First-principles data

crystal; space group; case; method; remark; result
TaNbN2; Imm2, orthorhombic; Imm2 chemical order, 58% hetero-pairs; PET-OMat-S (machine-learned potential); -; bulk modulus 332 GPa
VNbS2Se2; P3m1, trigonal; at the lattice parameters of MoNbS2Se2; DFT (PBE); -; "density of states within about 0.2 eV of the Fermi level 0.605 states/eV per atom; spin polarisation near the Fermi level -15.83 %; largest spin moment on one atom 0.905 μB"
Ta2W2CN3; Imm2; -; WC; -; density of states within about 0.2 eV of the Fermi level 0.266 states/eV per atom
PbCdSSe; Amm2, orthorhombic; -; rev-vdW-DF2; -; energy of formation -0.40 eV/atom
Sc2BN3; P4/mmm; -; DFT (r2SCAN); -; volume 10.4 Å³/atom
NaTi6Cr2O13; R-3, rhombohedral; -; PBE+U; -; largest spin moment on one atom 2.890 μB
In2Ga2SSe3; -; atomically thin sheet, in-plane εxx = εyy = +1.5%; DFT (PBEsol); doubtful; ionization energy 5.90 eV
GdLaSiP9; P2_1/m, monoclinic; -; PBE+U; -; energy of formation -0.46 eV/atom
ZrNbSi2; Pmmm, orthorhombic; -; WC; -; calculated band gap 0.00 eV
MoReS2Se2; Pm, monoclinic; ε_biax = +1.2% in the (001) plane; DFT (PBE); -; density of states within about 0.4 eV of the Fermi level 0.195 states/eV per atom
HfZrSe4; -; atomically thin sheet, uniaxial ε = +3% along the shortest lattice translation; DFT (r2SCAN); -; mean electron mass 0.34 m_e
La2NAs; P3m1, trigonal; -; DFT (r2SCAN); -; hole mass (harmonic mean over directions) 0.852 m_e